DFT results

Task: estimate the DD-RSH-CAM result for a rhodium dopant on an indium site in tetragonal ordered In$_{0.5}$Al$_{0.5}$P [P$\bar{4}$m2].
Answer: r$_{min}$(Rh–P), charge state q = -1 2.39 Å, Δr(Rh) from the lattice site, q = -1 0.01 Å, r$_{min}$(Rh–P), charge state q = -2 2.37 Å and Δr(Rh) from the lattice site, q = -2 0.04 Å